{"formula": "GeNi2Pt2Si", "sg": "No. 99", "xc": "optB88-vdW", "computed band gap Eg [eV]": 0.0}
{"formula": "Al6IrNiRh4", "sg": "No. 139", "xc": "DFT (PBEsol)", "computed band gap Eg [eV]": 0.0}
{"formula": "AlCuV", "sg": "No. 107", "case": "in the TaCuAl lattice", "xc": "HSE03+SOC", "computed band gap Eg [eV]": 0.0}
{"formula": "AlMn3Sn2", "sg": "No. 65", "xc": "PBEsol+DMFT", "remark": "not the ground state", "computed band gap Eg [eV]": 0.0}
{"formula": "high-pressure clinoenstatite (MgO3Si)", "sg": "No. 15", "case": "-0.75% equibiaxial strain in (001)", "xc": "hybrid DFT (HSE06)", "computed band gap Eg [eV]": 6.7, "experiment": "unstrained MgO3Si (enstatite, Pbca): band gap = 8.8 eV (300 K, normal-incidence specular reflectance)"}
{"formula": "AlIrMnPt", "sg": "No. 216", "xc": "DFT (LDA)", "computed band gap Eg [eV]": 0.0}
{"formula": "MgPb3S2Se2", "sg": "No. 25", "xc": "HISS", "computed band gap Eg [eV]": 0.7}
{"formula": "BaInAlTe4", "sg": "P4/nbm", "xc": "r2SCANh+SOC", "computed band gap Eg [eV]": 1.5}